DFT results

crystal & space group & functional & calculated bandgap energy [eV] \\
\hline
MgBe2ZnSe3S & Cm & r²SCAN & 3.05 \\